Relaxed structures from a DFT study of Ti(N(CH3)2)2Cl2 adsorbed on Si-terminated C54-TiSi2(111) precovered with 13.9 H per nm²

They can include metastable forms and reference structures, such as a clean host or a free molecule. Learned potentials proposed many of the starting structures, and made any amorphous part.

A slab (C4Cl2H31N2Si48Ti25), relaxed in rev-vdW-DF2 with the first 30 atoms held:
112
Lattice="11.8869 0 0 -3.2621 11.4608 0 0 0 27.5" pbc="T T F"
Si 0.07 2.651 6
Si 6.014 2.651 6
Si 2.945 6.471 6
Si 8.889 6.471 6
Si -0.123 10.292 6
Si 5.82 10.292 6
Si 3.042 1.896 6.934
Si 8.986 1.896 6.934
Si -0.026 5.716 6.934
Si 5.917 5.716 6.934
Si 2.849 9.536 6.934
Si 8.792 9.536 6.934
Ti 5.072 0.384 7.256
Ti 11.016 0.384 7.256
Ti 2.004 4.204 7.256
Ti 7.947 4.204 7.256
Ti -1.065 8.024 7.256
Ti 4.879 8.024 7.256
Ti -0.968 3.448 8.19
Ti 4.975 3.448 8.19
Ti 1.907 7.269 8.19
Ti 7.85 7.269 8.19
Ti -1.162 11.089 8.19
Ti 4.782 11.089 8.19
Si 1.062 1.936 8.512
Si 7.005 1.936 8.512
Si 3.937 5.757 8.512
Si 9.88 5.757 8.512
Si 0.868 9.577 8.512
Si 6.812 9.577 8.512
Si 4.037 1.192 9.442
Si 9.965 1.2 9.434
Si 0.95 5.023 9.418
Si -2.091 8.824 9.44
Si 3.829 8.825 9.431
Si 6.878 5.013 9.455
Si 2.901 3.446 9.697
Si 8.862 3.45 9.72
Si -0.116 7.248 9.739
Si 5.8 7.265 9.703
Si 2.727 11.068 9.704
Si 8.659 11.056 9.689
Si -0.021 2.685 10.672
Si 5.947 2.718 10.707
Si 2.875 6.512 10.66
Si 8.848 6.529 10.693
Si -0.176 10.323 10.694
Si 5.745 10.333 10.682
Ti 1.953 1.099 10.94
Ti 7.92 1.143 10.989
Ti -1.063 4.977 11.002
Ti 1.794 8.776 10.971
Ti 7.745 8.8 10.962
Ti 4.855 4.993 11.096
Ti 4.97 0.386 11.936
Ti 10.906 0.361 11.916
Ti 1.868 4.141 11.939
Ti 4.791 8.051 11.912
Si 3.779 2.614 12.004
Si 9.814 2.69 12.035
Ti 7.859 4.226 11.958
Si 6.801 6.584 12.007
Ti -1.098 8.011 11.953
Si -2.249 10.303 12.013
Si 3.677 10.325 12.018
Si 0.96 6.49 12.22
H 4.927 4.915 12.952
Si 1.039 1.8 13.186
H 3.048 3.454 13.249
Si 0.915 9.518 13.243
Si 6.848 9.497 13.23
Si 7.032 1.867 13.253
Si 9.927 5.72 13.264
Si 3.549 5.769 13.253
H 0.786 3.369 13.407
H 3.824 7.33 13.434
H 11.398 1.409 13.488
H 5.469 1.528 13.487
H 6.873 3.43 13.514
H 8.358 5.39 13.488
H 9.746 7.289 13.489
H -0.632 9.146 13.483
H 5.277 9.18 13.45
H 0.693 11.088 13.462
H 6.643 11.07 13.455
H 1.657 1.449 14.497
H 7.585 1.44 14.582
H -1.429 5.318 14.608
H 1.501 9.127 14.566
H 7.383 9.097 14.57
H 3.683 5.466 14.728
H 10.481 2.888 15.259
H 3.806 2.692 15.604
H 9.645 0.598 15.705
H 3.745 0.906 15.678
Cl -1.825 10.25 15.904
H 0.071 3.449 16.09
C 11.044 2.853 16.213
C 3.704 1.822 16.283
N 11.36 1.487 16.57
C 10.185 0.632 16.67
H 7.205 11.061 16.932
H 4.571 1.828 16.971
N 2.458 1.894 17.023
H 10.408 3.334 16.983
Ti 1.062 0.649 17.128
H 2.393 3.995 17.27
H 9.491 1.001 17.448
C 2.346 3.069 17.875
H 1.393 3.067 18.425
H 3.164 3.097 18.618
Cl 0.74 0.125 19.288

A slab (C4Cl2H31N2Si48Ti25, net moment 0.5 μB), relaxed in rev-vdW-DF2 with the first 30 atoms held:
112
Lattice="11.8869 0 0 -3.2621 11.4608 0 0 0 27.5" pbc="T T F"
Si 0.07 2.651 6
Si 6.014 2.651 6
Si 2.945 6.471 6
Si 8.889 6.471 6
Si -0.123 10.292 6
Si 5.82 10.292 6
Si 3.042 1.896 6.934
Si 8.986 1.896 6.934
Si -0.026 5.716 6.934
Si 5.917 5.716 6.934
Si 2.849 9.536 6.934
Si 8.792 9.536 6.934
Ti 5.072 0.384 7.256
Ti 11.016 0.384 7.256
Ti 2.004 4.204 7.256
Ti 7.947 4.204 7.256
Ti -1.065 8.024 7.256
Ti 4.879 8.024 7.256
Ti -0.968 3.448 8.19
Ti 4.975 3.448 8.19
Ti 1.907 7.269 8.19
Ti 7.85 7.269 8.19
Ti -1.162 11.089 8.19
Ti 4.782 11.089 8.19
Si 1.062 1.936 8.512
Si 7.005 1.936 8.512
Si 3.937 5.757 8.512
Si 9.88 5.757 8.512
Si 0.868 9.577 8.512
Si 6.812 9.577 8.512
Si 4.038 1.193 9.449
Si 9.951 1.199 9.434
Si 0.915 5.016 9.404
Si 6.863 5.008 9.434
Si 3.831 8.844 9.378
Si -2.098 8.854 9.437
Si 2.892 3.46 9.726
Si 8.842 3.453 9.718
Si -0.158 7.274 9.663
Si 5.815 7.272 9.697
Si 2.727 11.053 9.717
Si 8.677 11.088 9.71
Si -0.052 2.636 10.647
Si 8.853 6.56 10.58
Si 5.712 10.33 10.622
Si 5.849 2.669 10.75
Si 2.927 6.533 10.691
Si -0.269 10.289 10.765
Ti 7.877 1.103 10.93
Ti 1.829 8.807 10.902
Ti 2.003 1.159 11.013
Ti 7.76 8.833 11.022
Ti -1.029 4.985 11.066
Ti 4.896 5.014 11.106
Ti 4.991 0.32 11.945
Ti 10.873 0.427 11.878
Ti 1.718 4.204 11.932
Si 0.853 6.648 11.933
Ti -1.19 8.025 11.9
Ti 4.902 7.99 11.943
Ti 7.844 4.137 11.991
Si 9.699 2.592 12.063
Si 6.976 6.485 12.08
Si 3.803 10.245 12.25
Si 3.841 2.758 12.267
H 3.291 1.032 12.404
Si -2.297 10.328 12.351
H -0.069 4.471 12.542
H 4.852 4.801 12.954
Si 0.953 9.376 13.09
Si 6.526 9.742 13.081
Si 7.02 1.733 13.218
Si 9.521 5.882 13.16
Si 3.833 6.072 13.232
Si 1.089 1.759 13.262
H 8.986 3.405 13.321
H 9.506 7.468 13.325
H 6.401 11.32 13.262
H 2.347 5.465 13.367
H 11.413 1.465 13.492
H 6.752 3.293 13.459
H 0.835 10.898 13.533
H 5.568 1.206 13.578
H 1.009 3.319 13.566
H 5.577 7.424 13.552
H -0.434 8.852 13.605
H 3.92 2.782 13.778
H -2.03 10.479 13.84
H 7.685 1.385 14.518
H 1.658 1.323 14.581
H 9.921 5.548 14.583
H 7.564 7.572 14.747
Ti 4.465 8.343 14.722
H 6.219 5.683 14.865
N 6.465 9.391 14.891
N 4.138 6.121 15.046
Cl 1.987 8.8 14.991
C 7.501 8.457 15.394
H 8.489 8.95 15.399
H 5.643 11.279 15.447
C 5.374 5.471 15.535
H 5.237 4.376 15.571
H 2.067 6.149 15.553
H 7.423 11.165 15.585
C 6.474 10.618 15.727
H 2.908 4.606 15.885
C 3.006 5.705 15.905
H 7.245 8.144 16.417
H 5.607 5.84 16.546
H 6.362 10.339 16.782
H 3.188 6.039 16.936
Cl 4.454 8.499 17.04

A slab (C4Cl2H31N2Si48Ti25), relaxed in rev-vdW-DF2 with the first 30 atoms held:
112
Lattice="11.8869 0 0 -3.2621 11.4608 0 0 0 27.5" pbc="T T F"
Si 0.07 2.651 6
Si 6.014 2.651 6
Si 2.945 6.471 6
Si 8.889 6.471 6
Si -0.123 10.292 6
Si 5.82 10.292 6
Si 3.042 1.896 6.934
Si 8.986 1.896 6.934
Si -0.026 5.716 6.934
Si 5.917 5.716 6.934
Si 2.849 9.536 6.934
Si 8.792 9.536 6.934
Ti 5.072 0.384 7.256
Ti 11.016 0.384 7.256
Ti 2.004 4.204 7.256
Ti 7.947 4.204 7.256
Ti -1.065 8.024 7.256
Ti 4.879 8.024 7.256
Ti -0.968 3.448 8.19
Ti 4.975 3.448 8.19
Ti 1.907 7.269 8.19
Ti 7.85 7.269 8.19
Ti -1.162 11.089 8.19
Ti 4.782 11.089 8.19
Si 1.062 1.936 8.512
Si 7.005 1.936 8.512
Si 3.937 5.757 8.512
Si 9.88 5.757 8.512
Si 0.868 9.577 8.512
Si 6.812 9.577 8.512
Si 4.036 1.192 9.442
Si 9.965 1.2 9.434
Si 0.95 5.023 9.418
Si -2.091 8.824 9.44
Si 3.829 8.825 9.43
Si 6.878 5.013 9.455
Si 2.902 3.446 9.697
Si 8.862 3.45 9.72
Si -0.116 7.248 9.739
Si 5.801 7.264 9.703
Si 2.727 11.068 9.704
Si 8.659 11.056 9.689
Si -0.021 2.685 10.673
Si 5.947 2.718 10.707
Si 2.875 6.512 10.66
Si 8.848 6.529 10.694
Si -0.176 10.323 10.694
Si 5.746 10.333 10.681
Ti 1.953 1.099 10.941
Ti 7.92 1.143 10.989
Ti -1.062 4.977 11.002
Ti 1.794 8.775 10.97
Ti 7.745 8.799 10.963
Ti 4.855 4.993 11.096
Ti 4.97 0.385 11.936
Ti 10.906 0.36 11.916
Ti 1.869 4.14 11.94
Ti 4.79 8.051 11.911
Si 3.78 2.613 12.005
Si 9.815 2.689 12.035
Ti 7.859 4.225 11.958
Si 6.8 6.583 12.007
Ti -1.098 8.009 11.953
Si -2.249 10.301 12.013
Si 3.677 10.324 12.016
Si 0.96 6.489 12.22
H 4.928 4.914 12.951
Si 1.041 1.799 13.189
Si 0.916 9.515 13.242
Si 6.846 9.496 13.23
Si 7.033 1.866 13.253
H 3.049 3.453 13.251
Si 9.928 5.716 13.265
Si 3.549 5.768 13.253
H 0.787 3.368 13.407
H 3.824 7.329 13.434
H 5.274 9.181 13.448
H 11.399 1.408 13.488
H 5.47 1.526 13.488
H 6.873 3.429 13.514
H 8.359 5.387 13.489
H 9.748 7.286 13.491
H -0.631 9.144 13.481
H 0.693 11.085 13.461
H 6.642 11.069 13.455
H 1.655 1.449 14.504
H 7.586 1.439 14.581
H -1.427 5.311 14.607
H 1.502 9.126 14.566
H 7.377 9.094 14.57
H 3.685 5.465 14.728
H 10.536 2.888 15.298
H 9.645 0.611 15.705
H 3.734 0.813 15.69
H 3.82 2.599 15.66
Cl -1.857 10.193 15.882
H 0.133 3.403 16.149
C 3.712 1.714 16.318
C -0.796 2.827 16.257
N 11.373 1.449 16.597
C 10.179 0.619 16.675
H 7.174 11.038 16.924
H 4.583 1.69 16.999
H 10.46 3.31 17.028
Ti 1.052 0.565 17.15
N 2.473 1.783 17.07
H 2.445 3.877 17.381
H 9.487 0.991 17.454
C 2.385 2.934 17.957
H 1.433 2.932 18.511
H 3.204 2.925 18.698
Cl 0.708 0 19.296

A slab (C4Cl2H31N2Si48Ti25, net moment 0.7 μB), relaxed in rev-vdW-DF2 with the first 30 atoms held:
112
Lattice="11.8869 0 0 -3.2621 11.4608 0 0 0 27.5" pbc="T T F"
Si 0.07 2.651 6
Si 6.014 2.651 6
Si 2.945 6.471 6
Si 8.889 6.471 6
Si -0.123 10.292 6
Si 5.82 10.292 6
Si 3.042 1.896 6.934
Si 8.986 1.896 6.934
Si -0.026 5.716 6.934
Si 5.917 5.716 6.934
Si 2.849 9.536 6.934
Si 8.792 9.536 6.934
Ti 5.072 0.384 7.256
Ti 11.016 0.384 7.256
Ti 2.004 4.204 7.256
Ti 7.947 4.204 7.256
Ti -1.065 8.024 7.256
Ti 4.879 8.024 7.256
Ti -0.968 3.448 8.19
Ti 4.975 3.448 8.19
Ti 1.907 7.269 8.19
Ti 7.85 7.269 8.19
Ti -1.162 11.089 8.19
Ti 4.782 11.089 8.19
Si 1.062 1.936 8.512
Si 7.005 1.936 8.512
Si 3.937 5.757 8.512
Si 9.88 5.757 8.512
Si 0.868 9.577 8.512
Si 6.812 9.577 8.512
Si 4.04 1.195 9.434
Si 9.921 1.196 9.398
Si 0.947 5.029 9.399
Si 6.829 4.996 9.411
Si -2.14 8.849 9.41
Si 3.769 8.855 9.363
Si 5.751 7.323 9.607
Si 2.902 3.421 9.696
Si 8.842 3.482 9.721
Si 2.736 11.086 9.727
Si 8.636 11.094 9.705
Si -0.133 7.287 9.758
Si 0.019 2.698 10.643
Si 2.852 6.508 10.573
Si 5.652 10.335 10.59
Si 5.939 2.715 10.706
Si 8.948 6.591 10.683
Si -0.149 10.327 10.688
Ti 1.978 1.097 10.947
Ti 7.888 1.123 10.976
Ti -1.05 4.964 10.982
Ti 1.865 8.786 11.022
Ti 7.664 8.796 10.991
Ti 4.785 4.956 11.078
Si 6.789 6.375 11.688
Ti 5.03 0.412 11.936
Ti 1.868 4.141 11.918
Ti 4.844 7.971 11.868
Ti 10.97 0.363 12.017
Si 9.817 2.612 11.985
Ti 7.946 4.153 12.046
Si -2.292 10.243 12.015
Si 3.772 2.597 12.057
Ti -1.037 8.024 12.075
Si 0.939 6.449 12.208
Si 3.79 10.283 12.359
H 6.638 8.389 12.561
H 4.725 4.998 12.919
Si 6.198 10.017 13.04
Si 3.428 6.096 13.054
Si 0.902 9.693 13.111
Si 7.016 1.842 13.241
Si 1.079 1.889 13.175
Si 9.922 5.731 13.226
H 9.094 3.285 13.304
H 3.047 3.463 13.269
H 8.717 10.874 13.3
H 9.758 0.147 13.386
H 11.386 1.572 13.435
H 0.789 3.443 13.392
H 0.058 7.164 13.391
H 5.471 1.487 13.509
H 6.793 3.414 13.469
H 8.341 5.419 13.478
H 9.681 7.302 13.469
H 5.273 7.367 13.539
H -0.626 9.296 13.527
H 0.692 11.221 13.463
H 1.624 1.489 14.52
H 7.341 7.716 14.515
H 7.594 1.485 14.58
H -1.442 5.316 14.576
Ti 4.196 8.392 14.607
N 6.181 9.486 14.802
H 5.671 5.677 14.916
N 3.602 6.187 14.885
Cl 1.779 9.091 15.063
H 1.501 6.33 15.198
C 7.275 8.569 15.204
H 8.244 9.1 15.198
H 4.564 4.345 15.355
C 4.742 5.432 15.45
H 5.32 11.305 15.504
H 7.103 11.219 15.638
H 2.231 4.78 15.698
C 2.384 5.874 15.662
C 6.166 10.642 15.733
H 7.076 8.193 16.219
H 4.861 5.689 16.512
H 2.491 6.264 16.684
H 6.059 10.279 16.763
Cl 4.304 8.368 16.934

A slab (C4Cl2H31N2Si48Ti25), relaxed in rev-vdW-DF2 with the first 30 atoms held:
112
Lattice="11.8869 0 0 -3.2621 11.4608 0 0 0 27.5" pbc="T T F"
Si 0.07 2.651 6
Si 6.014 2.651 6
Si 2.945 6.471 6
Si 8.889 6.471 6
Si -0.123 10.292 6
Si 5.82 10.292 6
Si 3.042 1.896 6.934
Si 8.986 1.896 6.934
Si -0.026 5.716 6.934
Si 5.917 5.716 6.934
Si 2.849 9.536 6.934
Si 8.792 9.536 6.934
Ti 5.072 0.384 7.256
Ti 11.016 0.384 7.256
Ti 2.004 4.204 7.256
Ti 7.947 4.204 7.256
Ti -1.065 8.024 7.256
Ti 4.879 8.024 7.256
Ti -0.968 3.448 8.19
Ti 4.975 3.448 8.19
Ti 1.907 7.269 8.19
Ti 7.85 7.269 8.19
Ti -1.162 11.089 8.19
Ti 4.782 11.089 8.19
Si 1.062 1.936 8.512
Si 7.005 1.936 8.512
Si 3.937 5.757 8.512
Si 9.88 5.757 8.512
Si 0.868 9.577 8.512
Si 6.812 9.577 8.512
Si 4.033 1.191 9.445
Si 9.964 1.199 9.434
Si 0.952 5.023 9.417
Si -2.089 8.824 9.437
Si 3.827 8.827 9.432
Si 6.876 5.013 9.454
Si 2.902 3.447 9.701
Si 8.861 3.449 9.713
Si -0.117 7.249 9.742
Si 5.798 7.263 9.7
Si 2.727 11.068 9.708
Si 8.66 11.058 9.687
Si -0.016 2.684 10.674
Si 5.945 2.718 10.703
Si 2.874 6.514 10.659
Si 8.852 6.526 10.694
Si -0.175 10.326 10.7
Si 5.745 10.333 10.683
Ti 7.745 8.794 10.945
Ti 1.95 1.1 10.957
Ti 7.92 1.144 10.991
Ti -1.061 4.974 10.993
Ti 1.792 8.777 10.977
Ti 4.854 4.996 11.096
Ti 4.976 0.388 11.942
Ti 10.907 0.363 11.914
Ti 1.868 4.135 11.947
Ti 7.858 4.226 11.945
Ti 4.794 8.052 11.909
Si 3.783 2.616 12.011
Si 9.814 2.692 12.023
Si 6.802 6.583 12.001
Ti -1.101 8.004 11.962
Si -2.256 10.294 12.003
Si 3.68 10.324 12.025
Si 0.963 6.488 12.223
H 4.929 4.922 12.954
Si 1.037 1.794 13.229
Si 7.032 1.892 13.25
Si 0.913 9.519 13.246
Si 6.858 9.494 13.209
H 3.058 3.457 13.255
Si 9.94 5.679 13.26
Si 3.549 5.776 13.25
H 0.794 3.364 13.432
H 3.828 7.34 13.433
H 11.381 1.431 13.489
H 5.47 1.543 13.489
H 6.862 3.455 13.494
H 8.374 5.353 13.483
H 9.753 7.252 13.497
H 5.299 9.15 13.455
H -0.639 9.152 13.504
H 0.701 11.088 13.477
H 6.649 11.06 13.455
H 7.428 9.074 14.523
H 1.634 1.428 14.553
H 7.597 1.491 14.577
H -1.422 5.266 14.603
H 1.496 9.118 14.569
H 3.681 5.483 14.727
H 7.125 6.614 15.011
H 3.74 9.92 15.277
H 4.999 11.099 15.755
H 5.6 6.898 15.89
C 6.67 6.691 16.02
H 9.287 7.471 16.09
C 4.241 10.404 16.139
H 6.784 5.702 16.506
H 3.405 7.887 16.745
H 3.475 10.989 16.683
N 7.305 7.731 16.795
Cl 7.824 11.082 16.781
C 8.72 7.499 17.042
N 4.85 9.412 17.004
Ti 6.641 9.322 17.545
H 8.878 6.542 17.572
C 3.906 8.451 17.556
H 9.149 8.301 17.663
H 4.417 7.731 18.212
H 3.127 8.961 18.152
Cl 6.77 9.093 19.773
